First-principles data

r²SCAN-D4//ωB97X-D3(BJ) gives the gas-phase dissociation MoO2ClI → MoO2I + Cl (remark: not checked against measurements) a bond cleavage energy at 0 K of 4.39 eV.
ωB97M-V//ωB97X-D3(BJ) gives the gas-phase dissociation LaMe2 → LaMe + CH3 (remark: not checked against measurements) a bond cleavage energy at 0 K of 2.51 eV.
ωB97M-V//ωB97X-D3(BJ) predicts that the unimolecular decomposition of SiH(OSiH3)(g) to Si(OSiH3)(g) and H(g) (remark: not checked against measurements) has a bond cleavage energy at 0 K of 3.19 eV.
B2GP-PLYP-D3(BJ)//ωB97X-D3(BJ) gives the gas-phase dissociation Ir(acac)(chd) → Ir(chd) + acac (acac: acetylacetonato, chd: 1,3-cyclohexadiene) (remark: not checked against measurements) a bond cleavage energy at 0 K of 5.40 eV.
PBE0-D3(BJ)//ωB97X-D3(BJ) predicts that the gas-phase dissociation GaMe(NiPr2) → Ga(NiPr2) + CH3 (remark: not checked against measurements) has a bond cleavage energy at 0 K of 1.07 eV.
PBE0-D3(BJ)//ωB97X-D3(BJ) predicts that the gas-phase dissociation Pd(allyl)2 → Pd(allyl) + allyl (remark: not checked against measurements) has a bond cleavage energy at 0 K of 2.92 eV.
B2GP-PLYP-D3(BJ)//ωB97X-D3(BJ) gives the unimolecular decomposition of SiCl2I2(g) to SiClI2(g) and Cl(g) (remark: not checked against measurements) a bond cleavage energy at 0 K of 4.33 eV.
B2GP-PLYP-D3(BJ)//ωB97X-D3(BJ) predicts that the gas-phase dissociation W(CO)5(CNMe) → W(CO)4(CNMe) + CO (CNMe: methyl isocyanide) (remark: not checked against measurements) has a bond cleavage energy at 0 K of 2.04 eV.
r²SCAN-D4//ωB97X-D3(BJ) gives the unimolecular decomposition of SiOI2(g) to SiI2(g) and O(g) (remark: not checked against measurements) a bond cleavage energy at 0 K of 5.64 eV.
PBE0-D3(BJ)//ωB97X-D3(BJ) gives the gas-phase dissociation SiCl2(NMe3) → SiCl2 + NMe3 (remark: not checked against measurements) a bond cleavage energy at 0 K of 1.21 eV.
B2GP-PLYP-D3(BJ)//ωB97X-D3(BJ) gives the gas-phase dissociation WCp2H2 → WCp2H + H (remark: not checked against measurements) a bond cleavage energy at 0 K of 3.13 eV.
B2GP-PLYP-D3(BJ)//ωB97X-D3(BJ) predicts that the gas-phase dissociation RuCp(dmpd) → RuCp + dmpd (dmpd: 2,4-dimethylpentadienyl) (remark: not checked against measurements; spin-contaminated) has a bond cleavage energy at 0 K of 5.67 eV.
CCSD(T)//ωB97X-D3(BJ) predicts that the gas-phase dissociation In(allyl)Me → In(allyl) + CH3 (remark: not checked against measurements; a structure keeps a stray imaginary mode) has a bond cleavage energy at 0 K of 0.79 eV.
r²SCAN-D4//ωB97X-D3(BJ) gives the unimolecular decomposition of WF2Cl(g) to WFCl(g) and F(g) (remark: not checked against measurements; a ground state's spin is unsure) a bond cleavage energy at 0 K of 5.99 eV.
PBE0-D3(BJ)//ωB97X-D3(BJ) gives the gas-phase dissociation AlMe3(NHMe2) → AlMe2(NHMe2) + CH3 (remark: not checked against measurements) a bond cleavage energy at 0 K of 3.52 eV.
r²SCAN-D4//ωB97X-D3(BJ) gives the gas-phase dissociation SiHFCl → SiHF + Cl (remark: not checked against measurements) a bond cleavage energy at 0 K of 3.75 eV.
ωB97M-V//ωB97X-D3(BJ) predicts that the gas-phase dissociation TeMe(vinyl) → TeMe + C2H3 (remark: not checked against measurements) has a bond cleavage energy at 0 K of 2.59 eV.
ωB97M-V//ωB97X-D3(BJ) gives the gas-phase dissociation CoClBr → CoCl + Br (remark: not checked against measurements) a bond cleavage energy at 0 K of 3.50 eV.
PBE0-D3(BJ)//ωB97X-D3(BJ) predicts that the unimolecular decomposition of ZrHF3(g) to ZrF3(g) and H(g) (remark: not checked against measurements) has a bond cleavage energy at 0 K of 3.01 eV.
B2GP-PLYP-D3(BJ)//ωB97X-D3(BJ) predicts that the unimolecular decomposition of SiCl2(g) to SiCl(g) and Cl(g) (remark: not checked against measurements) has a bond cleavage energy at 0 K of 4.38 eV.
ωB97M-V//ωB97X-D3(BJ) gives the unimolecular decomposition of ReO3F(g) to ReO3(g) and F(g) (remark: not checked against measurements) a bond cleavage energy at 0 K of 5.35 eV.
ωB97M-V//ωB97X-D3(BJ) predicts that the unimolecular decomposition of RuOBr(g) to RuBr(g) and O(g) (remark: not checked against measurements; unsure, as CCSD(T) disagrees; a ground state's spin is unsure) has a bond cleavage energy at 0 K of 4.32 eV.
B2GP-PLYP-D3(BJ)//ωB97X-D3(BJ) gives the unimolecular decomposition of SiH2Br(g) to SiH2(g) and Br(g) (remark: not checked against measurements) a bond cleavage energy at 0 K of 3.05 eV.
ωB97M-V//ωB97X-D3(BJ) gives the gas-phase dissociation Hf(OMe)4(NHMe2) → Hf(OMe)4 + HNMe2 (remark: not checked against measurements) a bond cleavage energy at 0 K of 0.78 eV.
PBE0-D3(BJ)//ωB97X-D3(BJ) gives the gas-phase dissociation GaMe(tBu) → Ga(tBu) + CH3 (remark: not checked against measurements) a bond cleavage energy at 0 K of 1.50 eV.
CCSD(T)//ωB97X-D3(BJ) gives the gas-phase dissociation TiMeF2 → TiMeF + F (remark: not checked against measurements) a bond cleavage energy at 0 K of 6.61 eV.
CCSD(T)//ωB97X-D3(BJ) gives the unimolecular decomposition of SO2F(g) to SO2(g) and F(g) (remark: not checked against measurements) a bond cleavage energy at 0 K of 1.70 eV.
ωB97M-V//ωB97X-D3(BJ) gives the gas-phase dissociation InCpMe → InCp + CH3 (remark: not checked against measurements) a bond cleavage energy at 0 K of 0.21 eV.
ωB97M-V//ωB97X-D3(BJ) gives the unimolecular decomposition of NbF3Cl2(g) to NbF3Cl(g) and Cl(g) (remark: not checked against measurements) a bond cleavage energy at 0 K of 3.34 eV.
PBE0-D3(BJ)//ωB97X-D3(BJ) predicts that the gas-phase dissociation Et2S2 → CH3CHSSCH2CH3 + H (parent molecule: diethyl disulfide) (remark: not checked against measurements) has a bond cleavage energy at 0 K of 3.80 eV.
B2GP-PLYP-D3(BJ)//ωB97X-D3(BJ) predicts that the gas-phase dissociation Nb(NtBu)Cl → Nb(NtBu) + Cl (remark: not checked against measurements) has a bond cleavage energy at 0 K of 4.81 eV.
ωB97M-V//ωB97X-D3(BJ) predicts that the Ru(CO)2(PF3) + CO dissociation channel of the isolated Ru(CO)3(PF3) molecule (remark: not checked against measurements) has a bond cleavage energy at 0 K of 1.68 eV.